fluorinated (1̄11) surface of monoclinic HfO₂ with 18.3 F atoms per nm², reaction Hf* + 4 F* + 3 Ga(NMe2)3(g) → Hf vacancy + HfF(NMe2)3(g) + 3 GaF(NMe2)2(g) at a top Hf atom (originally bonded to 6 F; already out on the surface, 6.3 Å from its lattice site), in a rebuilt form of the surface, 1.31 nm² cell; HSE06-D3(BJ)//r²SCAN+rVV10 (remark: r2SCAN+rVV10 missed its lab check on which materials etch; the last uptake includes an O atom's return to its site; the surface has many rebuilt forms, and lower ones may exist; the surface is metastable, as it has a lower form); overall reaction energy, normalized per atom removed 3.68 eV
transition state in the aqueous oxidation of the Si-B bond of SiH2(OH)-BH3⁻ (a cluster model of boron-doped silicon) by H2O2 with F⁻, 3 further explicit waters, etchant at 1 mol/L, its parts already together, one-step oxidation; at this point: Si-O forms, B-O forms, Si-B breaks, O-O breaks and H transfer; B3LYP-D4/C-PCM (remark: continuum solvation is poor at so high a charge); Si–B(leaving group) distance 2.076 Å; unsigned wavenumber of the imaginary mode 565 1/cm; Si-O distance (forming bond) 1.890 Å; entering group–reaction centre–leaving group angle 81 °
h-BN in P63/mmc, C on N's site next to C on N's site, at the measured lattice, charge -1, spin 1/2, about C2v symmetry, nucleus: N with 3 B at 1.43 to 1.46 Å, 2.53 Å from the atom with the most spin, mean of 2 alike; DD-PBE0 on HSE06 geometries; ¹⁴N Fermi contact hyperfine constant 0.73 MHz; ¹⁴N anisotropic hyperfine constant b (A∥ = a + 2b) 1.12 MHz; quadrupolar coupling constant C_Q for nitrogen-14 -0.42 MHz; N↑ − N↓ in the atom's Voronoi cell 0.021 electrons
Si(100)-(2×1) with two H atoms per dimer, one at each end, C atom (in C5H12CuNO; bonded to 3 H and C) of the adsorbed product of the step Si-H* + Cu(dmap)2 → Si-Cu(dmap)* + Hdmap (dmap = 1-dimethylamino-2-propoxo), coverage 0.85 per nm²; HSE06 ΔSCF on r²SCAN+rVV10 geometries (remark: not checked against measurements; the product may have lower forms); C 1s core-level shift with respect to C bound to 4 H atoms in gaseous CH₄ -1.70 eV
the reaction Ru(C2H5)Cl(CO)3* → Ru(C2H4)Cl(CO)3* + H* on Al/Ru-terminated RuAl(110); harmonic transition-state theory on RPBE//rev-vdW-DF2 (remark: a ligand is bound by another atom than usual); log10(k_f/s⁻¹) at 200 °C -4.7; log10(k_f/s⁻¹) at 300 °C -1.7; log10(k_f/s⁻¹) at 400 °C 0.3; log10 of the backward rate constant in site⁻¹ s⁻¹ at 300 °C and unit coverages -3.9
amorphous indium gallium oxide with an atomic In:Ga ratio of 1:5, Ga atom (bonded to 4 O at 1.83 to 1.88 Å) (the lower in coupling of 2 such), defect-free, quenched sample 6; HSE06 on r²SCAN geometries (remark: such values missed their lab check; a learned potential made the glass); ⁷¹Ga quadrupolar coupling constant C_Q 13.5 MHz
unsupported (1̄11) nanosheet comprising 6 cationic layers of m-ZrO₂ (P21/c), bare, doped with 2 Sc for Zr and 1 O vacancy per 44 Å² cell, dopants in the outermost cation layer; one-shot HSE06 on r²SCAN+rVV10 orbitals and geometries (remark: not checked against measurements); Sc incorporation energy from bixbyite Sc₂O₃ with monoclinic ZrO₂ formed 0.164 eV per Sc
a-InGaZnO (In:Ga:Zn = 3:2:1), Ga atom (bonded to 5 O at 1.92 to 1.95 Å), defect-free, quenched sample 3; HSE06 on r²SCAN geometries (remark: such values missed their lab check; a learned potential made the glass); ⁷¹Ga quadrupolar coupling constant C_Q 13.2 MHz